## Mn-doped Cu Σ5 (210)[001] symmetric tilt grain boundary (fcc), replacing the least crowded copper atom, one solute atom for every 0.86 nm²
DFT (r2SCAN) results
remark: this method missed its lab check
segregation energy relative to a substitutional site in bulk Cu (negative = favorable segregation): -0.30 eV

## Ta at the Cu(111)/TiN(111) coincidence interface with Ti-terminated TiN, substituting at the most open Cu lattice site, areal density one solute per 0.66 nm², 4:3 cell matching, rotation angle 30°, TiN in-plane strains of -2.4% and -2.4%
DFT (r2SCAN) results
remark: not checked against measurements; an idealized interface, with no sites tried inside the TiN
segregation energy relative to a substitutional site in bulk Cu (negative = favorable segregation): -0.51 eV